Computed values

Within HSE06 on r2SCAN geometries, a Zn atom (bonded to 4 O; 3.62 Å from the defect) at an O vacancy (charge 0; the missing O was bonded to 2 Ga and 1 Zn; nearest metals Zn at 1.4 Å, Ga at 1.6 Å, Ga at 2.6 Å, Ga at 3.2 Å and Zn at 3.5 Å) in amorphous InGaZnO₄ cooled from the melt at 3 K/ps (remark: such values missed their lab check; a learned potential made the glass) is found to have a ⁶⁷Zn quadrupolar coupling constant C_Q of 9.6 MHz.